r2SCAN+rVV10 gives a single Ni adatom at a B step (with a triangular microfacet) of Ag(111) (remark: this method missed its lab check on metal adatoms) an E_ads(step foot) relative to the gas-phase atom (negative = exothermic) of -3.314 eV.
GGA-PBEsol gives a single Zr adatom at a close-packed step of Pt(100) (remark: the same calculation in r2SCAN+rVV10 missed its lab check on metal adatoms; the adatom is metastable, as it's lower once it enters or rearranges the surface) an E_ads(step foot) relative to the gas-phase atom (negative = exothermic) of -10.100 eV.